formula	space group	case	method	remark	²⁷Al Fermi contact coupling A_iso [MHz]	²⁷Al anisotropic hyperfine constant b (A∥ = a + 2b) [MHz]
theta-Al2O3	C2/m	vacancy of Al, charge -1, spin 1, on the Al site with 4 O at a mean 1.77 Å, about C2h symmetry, nucleus: Al with 4 O at 1.75 to 1.80 Å, 4.33 Å from the atom with the most spin, mean of 4 alike	HSE06	the isotropic part lacks core polarization	0.32	0.15
wurtzite AlN	P63mc	O on N's site next to a vacancy of N, charge -1, spin 1/2, about Cs symmetry, nucleus: Al with 3 N at 1.91 to 1.95 Å, 2.65 Å from the atom with the most spin, mean of 2 alike	PBEsol on HSE06 geometries	the isotropic part lacks core polarization	322	17.8